Computed values

Crystal  Symmetry  Case  Method  Remark  Energy of substitution [eV]
Ti2In3  P4/m  vanadium-on-Ti substitution, 1 in 12  r²SCAN  -  0.8
Cd4Zn4S7Te  Pm  Al-on-Zn substitution (Al_Zn) (site 1 of 4), 1 in 8  TM  doubtful: it includes the strain energy of another functional's geometry  0.4
Cu3Au-type PtNi3  -  Hf-on-Ni substitution (Hf_Ni), 1 in 24  optPBE-vdW  doubtful: it includes the strain energy of another functional's geometry  -2.2
Zr3Te  P4/mmm  Se-on-Te substitution (Se_Te), 1 in 8  r²SCAN  -  -0.2
SrCa2Cu2  P4/mbm  Y-on-Sr substitution (Y_Sr), 1 in 6  PBEsol  -  -0.2
InGaSe3  P21/m  Cd-on-In substitution (Cd_In), 1 in 8  HSE06+D3(BJ)  doubtful: it includes the strain energy of another functional's geometry  1.1
orthorhombic perovskite SrZrO3  Pnma  Rb-on-Sr substitution (Rb_Sr), 1 in 8  PBEsol  -  4.9
Ti5GeSb2  C2/c  Si substituting for Ge, 1 in 4  MACE-MPA-0 (machine-learned potential)  -  -0.4